An O vacancy (charge 0; 4.8 Å into the amorphous Al2O3 from the interface at the Ga face (0001) of GaN; nearest its centre are Al at 1.5 Å, Al at 1.6 Å and Al at 1.9 Å) in a stack of Al2O3 on (0001) GaN was studied in PBEsol on HSE06 geometries (remark: atoms' shifts narrowly missed their lab check; one small model of the interface; the glass has partly ordered), where its change in initial-state O 1s binding energy caused by the defect at one atom 3.2 Å from its centre equals 0.12 eV, its change in initial-state O 1s binding energy caused by the defect at one atom 3.4 Å from its centre equals 0.10 eV, its change in initial-state Al 2p binding energy caused by the defect at one atom 3.4 Å from its centre equals -0.04 eV and its change in initial-state O 1s binding energy caused by the defect at one atom 3.5 Å from its centre equals -0.14 eV. Within PBEsol on HSE06+D3(BJ) geometries, interstitial H (charge +1; 0.2 Å into the amorphous HfO2 from the interface; nearest its centre are H at 0.0 Å, O at 1.0 Å and S at 2.0 Å) in a stack of amorphous HfO2 film on a monolayer of MoS2 (remark: atoms' shifts narrowly missed their lab check; one small model of the interface) is found to have a change in initial-state O 1s binding energy caused by the defect at one atom 3.0 Å from its centre of 0.20 eV, a change in initial-state O 1s binding energy caused by the defect at one atom 3.2 Å from its centre of 0.20 eV, a change in initial-state O 1s binding energy caused by the defect at one atom 3.3 Å from its centre of 0.27 eV, a change in initial-state O 1s binding energy caused by the defect at one atom 3.5 Å from its centre of 0.19 eV, a change in initial-state O 1s binding energy caused by the defect at one atom 3.6 Å from its centre of 0.30 eV and a change in Mo 3d binding energy on introducing the defect (initial-state model, 2-atom average at 3.7 Å from the defect centre) of 0.16 eV. Within PBEsol on r2SCAN geometries, an O vacancy (4.3 Å into the amorphous HfO2 from the electrode's outer plane; nearest its centre are Hf at 2.0 Å, Hf at 2.1 Å and Hf at 2.2 Å) in a stack of amorphous HfO2 between TiN(001) electrodes (remark: atoms' shifts narrowly missed their lab check; one small model of the interface; the stack has a lower, rebuilt form) is found to have a change in O 1s binding energy on introducing the defect (initial-state model, 2-atom average at 3.6 Å from the defect centre) of -0.01 eV and a change in initial-state O 1s binding energy caused by the defect at one atom 3.8 Å from its centre of 0.01 eV. Al on N's site (2.3 Å into the amorphous HfO2 from the electrode's outer plane; nearest its centre are Al at 0.0 Å, O at 1.9 Å and O at 1.9 Å) in a stack of TiN(001)/a-HfO2/a-SiO2/TiN(001) with 1.7 nm⁻² of excess O was studied in PBEsol on r2SCAN geometries (remark: atoms' shifts narrowly missed their lab check; one small model of the interface; includes a wider rearrangement of the stack; atoms move off their sites), where its initial-state O 1s binding-energy shift caused by the defect (one atom 1.9 Å from the defect's centre, the 4th highest in value of 4 sorts there) equals -0.02 eV, its initial-state O 1s binding-energy shift caused by the defect (mean over 2 atoms 1.9 Å from the defect's centre, the 3rd highest in value of 4 sorts there) equals 0.80 eV, its defect-induced initial-state O 1s binding-energy shift for one atom 1.9 Å from the defect center (2nd highest value among 4 site types at that distance) equals 0.94 eV, its change in O 1s binding energy on introducing the defect (initial-state model, single-atom value, highest among 4 kinds of site 1.9 Å from the defect centre) equals 1.11 eV, its defect-induced Hf 4f XPS binding energy shift in the initial-state approximation for the one atom of the lower-valued of 2 types located 3.0 Å from the center of the defect equals 0.21 eV and its initial-state contribution to the defect-induced Hf 4f binding-energy shift ΔEB of an individual atom 3.0 Å from the defect center (algebraically higher of 2 distinct shifts at that distance) equals 0.38 eV. Interstitial O (charge 0; 1.3 Å into the amorphous SiO2 from the interface; nearest its centre are O at 0.0 Å, O at 1.4 Å and Si at 1.7 Å) in a stack of amorphous SiO2 with an orthorhombic HfO2(100) overlayer was studied in PBEsol on HSE06 geometries (remark: atoms' shifts narrowly missed their lab check; one small model of the interface), where its change in initial-state O 1s binding energy caused by the defect at one atom 1.4 Å from its centre equals 1.60 eV, its change in initial-state Si 2p binding energy caused by the defect at one atom 1.7 Å from its centre equals -0.21 eV, its defect-induced O 1s XPS binding energy shift in the initial-state approximation for the one atom of the lower-valued of 2 types located 2.6 Å from the center of the defect equals -0.08 eV, its initial-state contribution to the defect-induced O 1s binding-energy shift ΔEB of an individual atom 2.6 Å from the defect center (algebraically higher of 2 distinct shifts at that distance) equals 0.11 eV, its change in initial-state O 1s binding energy caused by the defect at one atom 2.7 Å from its centre equals -0.02 eV and its change in initial-state Hf 4f binding energy caused by the defect at one atom 3.0 Å from its centre equals -0.18 eV. A Si dangling bond (backed by three O) (charge +1; 5.7 Å into the amorphous SiO2 from the interface; nearest its centre are Si at 0.0 Å, O at 1.5 Å and O at 1.5 Å) in a stack of nitrided SiO2 layer on (110)-oriented Si was studied in PBEsol on HSE06 geometries (remark: atoms' shifts narrowly missed their lab check; one small model of the interface), where its change in O 1s binding energy on introducing the defect (initial-state model, 3-atom average at 3.8 Å from the defect centre) equals 0.77 eV, its change in initial-state Si 2p binding energy caused by the defect at one atom 3.8 Å from its centre equals 0.63 eV and its change in initial-state O 1s binding energy caused by the defect at one atom 3.9 Å from its centre equals 0.77 eV. Within PBEsol on HSE06 geometries, C on O's site with added H (charge -1; 1.6 Å into the amorphous InGaZn4O7 from the interface; nearest its centre are C at 0.5 Å, H at 0.5 Å and Zn at 2.0 Å) in a stack of all-amorphous Al2O3-on-InGaZn4O7 stack (remark: atoms' shifts narrowly missed their lab check; one small model of the interface; a lower structure may be missing) is found to have a change in initial-state O 1s binding energy caused by the defect at one atom 3.5 Å from its centre of -0.18 eV, a change in initial-state O 1s binding energy caused by the defect at one atom 3.6 Å from its centre of -0.22 eV, a defect-induced O 1s XPS binding energy shift in the initial-state approximation for the one atom of the lower-valued of 2 types located 3.8 Å from the center of the defect of -0.27 eV and an initial-state contribution to the defect-induced O 1s binding-energy shift ΔEB of an individual atom 3.8 Å from the defect center (algebraically higher of 2 distinct shifts at that distance) of -0.17 eV. Within PBEsol on HSE06 geometries, Cu on Ga's site with added H (charge 0; spin moment 1 μB; 1.6 Å into the amorphous InGaZnO4 from the interface; nearest its centre are O at 1.0 Å, H at 1.3 Å and Cu at 1.3 Å) in a stack of all-amorphous Al2O3-on-InGaZnO4 stack (remark: atoms' shifts narrowly missed their lab check; one small model of the interface) is found to have a change in initial-state O 1s binding energy caused by the defect at one atom 1.0 Å from its centre of 1.03 eV, a change in initial-state O 1s binding energy caused by the defect at one atom 2.1 Å from its centre of -0.32 eV, a change in initial-state O 1s binding energy caused by the defect at one atom 2.3 Å from its centre of 0.18 eV, a change in initial-state O 1s binding energy caused by the defect at one atom 2.4 Å from its centre of 0.06 eV, a change in initial-state Zn 2p binding energy caused by the defect at one atom 2.5 Å from its centre of 0.15 eV and a change in initial-state Ga 2p binding energy caused by the defect at one atom 2.5 Å from its centre of 0.14 eV. An O vacancy with 2 N in place of 2 O beside it (charge 0; 1.1 Å into the amorphous InGaZn4O7 from the interface; nearest its centre are Zn at 1.2 Å, N at 1.6 Å and N at 1.9 Å) in a stack of all-amorphous HfO2-on-InGaZn4O7 stack was studied in PBEsol on HSE06 geometries (remark: atoms' shifts narrowly missed their lab check; one small model of the interface; includes a wider rearrangement of the stack), where its change in initial-state O 1s binding energy caused by the defect at one atom 2.9 Å from its centre equals -0.12 eV, its defect-induced Zn 2p XPS binding energy shift in the initial-state approximation for the one atom of the lower-valued of 2 types located 3.0 Å from the center of the defect equals -0.18 eV, its initial-state contribution to the defect-induced Zn 2p binding-energy shift ΔEB of an individual atom 3.0 Å from the defect center (algebraically higher of 2 distinct shifts at that distance) equals -0.02 eV, its change in initial-state O 1s binding energy caused by the defect at one atom 3.0 Å from its centre equals -0.74 eV, its change in initial-state Zn 2p binding energy caused by the defect at one atom 3.3 Å from its centre equals 0.33 eV and its change in initial-state Zn 2p binding energy caused by the defect at one atom 3.4 Å from its centre equals -0.25 eV. An N vacancy (charge +1; 1.0 Å into the amorphous Si4O5N2 from the interface; nearest its centre are O at 0.3 Å, Si at 1.7 Å and Si at 1.9 Å) in a stack of Si4O5N2 on Si(001) was studied in PBEsol on HSE06 geometries (remark: atoms' shifts narrowly missed their lab check; one small model of the interface; atoms move off their sites), where its initial-state contribution to the defect-induced O 1s binding-energy shift ΔEB of an individual atom 2.7 Å from the defect center (algebraically higher of 2 distinct shifts at that distance) equals 0.50 eV, its defect-induced N 1s XPS binding energy shift in the initial-state approximation for the one atom of the lower-valued of 2 types located 2.9 Å from the center of the defect equals 0.28 eV, its initial-state contribution to the defect-induced N 1s binding-energy shift ΔEB of an individual atom 2.9 Å from the defect center (algebraically higher of 2 distinct shifts at that distance) equals 0.34 eV, its change in initial-state O 1s binding energy caused by the defect at one atom 2.9 Å from its centre equals 0.37 eV, its change in initial-state O 1s binding energy caused by the defect at one atom 3.2 Å from its centre equals 0.26 eV and its change in initial-state Si 2p binding energy caused by the defect at one atom 3.3 Å from its centre equals 0.27 eV. Interstitial C (charge +2; 0.7 Å into the amorphous SiO2 from the interface; nearest its centre are C at 0.0 Å, O at 1.1 Å and C at 1.4 Å) in a stack of heterostructure of SiO2 on 4H-SiC with (11-20) substrate orientation was studied in PBEsol on HSE06 geometries (remark: atoms' shifts narrowly missed their lab check; one small model of the interface; atoms move off their sites), where its change in initial-state O 1s binding energy caused by the defect at one atom 2.9 Å from its centre equals 1.67 eV, its change in initial-state Si 2p binding energy caused by the defect at one atom 3.0 Å from its centre equals 1.49 eV, its change in initial-state Si 2p binding energy caused by the defect at one atom 3.3 Å from its centre equals 1.73 eV, its change in initial-state C 1s binding energy caused by the defect at one atom 3.5 Å from its centre equals 1.27 eV, its change in initial-state O 1s binding energy caused by the defect at one atom 3.5 Å from its centre equals 1.28 eV and its change in initial-state Si 2p binding energy caused by the defect at one atom 3.6 Å from its centre equals 0.83 eV. Interstitial H (charge +1; 0.7 Å into the amorphous InGa3Zn2O8 from the interface; nearest its centre are H at 0.0 Å, O at 1.0 Å and O at 2.0 Å) in a stack of all-amorphous Al2O3-on-InGa3Zn2O8 stack was studied in PBEsol on HSE06 geometries (remark: atoms' shifts narrowly missed their lab check; one small model of the interface; includes a wider rearrangement of the stack), where its change in initial-state O 1s binding energy caused by the defect at one atom 2.8 Å from its centre equals 0.29 eV, its change in initial-state O 1s binding energy caused by the defect at one atom 2.9 Å from its centre equals 0.46 eV, its defect-induced O 1s XPS binding energy shift in the initial-state approximation for the one atom of the lower-valued of 2 types located 3.0 Å from the center of the defect equals 0.15 eV, its initial-state contribution to the defect-induced O 1s binding-energy shift ΔEB of an individual atom 3.0 Å from the defect center (algebraically higher of 2 distinct shifts at that distance) equals 1.56 eV, its change in initial-state Zn 2p binding energy caused by the defect at one atom 3.0 Å from its centre equals 0.49 eV and its change in initial-state Al 2p binding energy caused by the defect at one atom 3.2 Å from its centre equals 0.30 eV.